DFT results

Compound & Space group & Functional & Result & lab value \\
\hline
orthorhombic gallium ferrite & Pna2_1, #33 & r²SCAN+U & bulk modulus 193 GPa & bulk modulus 226 GPa (Pc2_1n) \\
InNTi2 MAX phase & - & DFT-r2SCAN & formation energy from the elements -1.21 eV per atom & - \\
GeHfO3 & R-3, #148 & r²SCAN's bands fitted to HSE06's (with spin-orbit coupling) & Eg of the adopted band structure in HSE06 with spin-orbit interaction 3.25 eV & - \\
C2TeTm2 & C2/m, #12 & r²SCAN+rVV10 & shear modulus μ 47 GPa; E-modulus 120 GPa & - \\